Simulation summary

[r²SCAN] Ba₂F₅ (Ibam): calculated electronic band gap = 0.00 eV
[r²SCAN] Ba₃Bi₂O₅Se (P4/mmm), in the unit cell of Ba₃In₂O₅Se (remark: without LO-TO splitting): highest optical phonon frequency at Γ = 544 cm-1
[PBEsol] RbMgInCl₆ (P312): formation energy = -1.65 eV per atom
[r²SCAN] RbLaIn₂Cl₆ (R3), (101̄0) in-plane biaxial strain of +1.6%: calculated Eg (direct) = 3.687 eV
[PBEsol] Cr₂Ir₅Au (I4/mmm): density of states within about 0.4 eV of the Fermi energy = 0.961 states/eV per atom, spin polarisation near the Fermi level = 45.26 %, Hill shear modulus = 185.9 GPa, aggregate Young's modulus Y (VRH) = 464.7 GPa, max. Γ phonon freq. (computed cell) = 234.7 cm-1, max. atomic spin moment ms = 2.041 μB
[EV93] SnO₂ (P3₂21): calculated electronic band gap = 2.20 eV [expt.: SnO2 (P42/mnm): band gap = 3.5 eV (approximate)]
[PBEsol] Mg₂BN₂Cl (C2/c): polycrystalline transverse sound velocity = 3.275 km/s, θD from elastic constants = 445.5 K
[rVV10] Cs₂SnBr₂Cl₂I₂ (Fmmm) (remark: doubtful: it includes the strain energy of another functional's geometry): mixing enthalpy with respect to I4/mmm Cs₂SnBr₄I₂ and I4/mmm Cs₂SnCl₄I₂ = 4.172 meV/atom
[PBEsol] HfZrGeP (R3m): orientation-averaged ρλ product = 12.60 10⁻¹⁶ Ω m², in-plane ρλ product = 14.85 10⁻¹⁶ Ω m², ρλ figure of merit for c-axis transport = 9.673 10⁻¹⁶ Ω m², polycrystalline Poisson's ratio ν (Hill average) = 0.362, vL (polycrystal) = 4.723 km/s, polycrystalline transverse sound velocity = 2.193 km/s
[OFR2] NbFe₂In (Fm3̄m), (110) in-plane biaxial strain of +2%: cell volume per atom = 14.2 A^3/atom
[PET-OMat-S (machine-learned potential)] Sc₂Sn (I4/mmm) (remark: doubtful: it relaxed to a cell whose proportions differ from the given one's by over 8%): formation energy = -0.42 eV per atom
[HSE06] MgCu₂SnSe₃Te (Cm): cell volume per atom = 25.7 A^3/atom
[GAM] LiAlS₂ (P4̄m2) (remark: without LO-TO splitting): highest optical phonon frequency at Γ = 474 cm-1
[r²SCAN] SnSi₆C (Pm), (100) in-plane biaxial strain of -2.25% (remark: doubtful): lowest zone-centre optic mode frequency (negative when imaginary) = -51.86 cm-1
[GW (G₀W₀@r2SCAN)] Ag₂HgGeS₄ (I4̄2m): calculated electronic band gap = 1.10 eV
[r²SCAN] Li₂ZnSnS₃Se (P1): density = 3.496 g cm⁻³, average nearest-neighbor distance = 2.386 Å, unit-cell parameter a = 5.677 Å, b lattice parameter = 5.735 Å, c = 6.753 Å, mean bond length between the Li site and its 4 nearest neighbours = 2.466 Å
[MS0] Zr2Sn (P63/mmc) (remark: doubtful): density of states within about 0.2 eV of the Fermi energy = 0.338 states/eV per atom
[HSE06] PbO₂ (Pnnm), 4.5 GPa (remark: doubtful): calculated Eg (direct) = 0.508 eV
[r2SCANh] Ag₃GaP₂O₈ (C2/m), in the unit cell of Na₃GaP₂O₈: calculated electronic band gap = 2.95 eV
[HISS] PtSBr₂ (P2₁/m), (100) in-plane biaxial strain of +2%: calculated electronic band gap = 2.46 eV
[r²SCAN] Al2O3 (Cmc21), +3% biaxial strain in the (001) plane, other dimensions held: strain energy Es = 20.46 meV/atom, ⟨σ∥⟩ (tension positive) = 8.558 GPa
[PBEsol] ScSbSe (I4/mmm): lowest zone-centre optic mode frequency (negative when imaginary) = 33.35 cm-1
[HISS+SOC] MgGa₂Te₄ (R3̄m): calculated electronic band gap = 0.64 eV
[r2SCAN+D3(BJ)] In₃Ga₅Se₅S₃ (P3m1), 1 GPa: calculated electronic band gap = 1.25 eV
[r²SCAN] MgLi2TiSe4 (I-4): density = 3.344 g cm⁻³, average nearest-neighbor distance = 2.464 Å, unit-cell parameter a = 5.935 Å, c = 11.33 Å, avg. distance from Li to its 4 NNs = 2.584 Å
[HSE06] 4H-Ag (P6₃/mmc), (0001) in-plane biaxial strain of +1%: density of states within about 0.2 eV of the Fermi energy = 0.242 states/eV per atom, average Fermi velocity = 14.76 10⁵ m/s, ⟨σ∥⟩ (tension positive) = 1.611 GPa
[HSE06] ScRbO₂ (R3̄m): density = 4.580 g cm⁻³, average nearest-neighbor distance = 2.334 Å, avg. distance from Rb to its 2 NNs = 2.843 Å
[HSE06+D3] CuAlTe₂ (Pm) (remark: doubtful): lowest zone-centre optic mode frequency (negative when imaginary) = 29.10 cm-1
[r²SCAN] ScAl₅N₆ (P31m), in the unit cell of GaAl₅N₆: average nearest-neighbor distance = 1.877 Å, mean bond length between the Sc site and its 4 nearest neighbours = 2.066 Å
[PBEsol] SrCa2NSb (P4/mmm) (remark: without LO-TO splitting): highest optical phonon frequency at Γ = 315 cm-1
[vdW-DF3-opt1] BaNi₂P₂ (I4/mmm), (001) in-plane biaxial strain of +2.4%: cell volume per atom = 18.3 A^3/atom
[SG4] LiRhF₄ (Cmmm): cell volume per atom = 11.6 A^3/atom